Compound; Space group; Method; Result; lab value
Li3Sr3H7F2; P4/mmm; r2SCAN; "density 3.31 g/cm3; E_compound − E_competing phases 19 meV per atom; cohesive energy of the solid 3.18 eV per atom"; -
LiTaOF4; C2; r2SCAN; "density 4.97 g/cm3; E_compound − E_competing phases 15 meV per atom; cohesive energy of the solid 5.65 eV per atom"; -
Ni4B3; C2/c; r2SCAN; "density 7.60 g/cm3; E_compound − E_competing phases -16 meV per atom; cohesive energy of the solid 5.59 eV per atom; total DOS at the Fermi energy 0.39 per eV per atom"; density = 7.43 g/cm³ (monoclinic, theoretical density from lattice)
Y2NiO2; I4/mmm; r2SCAN; "density 5.13 g/cm3; E_compound − E_competing phases 338 meV per atom; cohesive energy of the solid 6.08 eV per atom; total DOS at the Fermi energy 0.08 per eV per atom"; -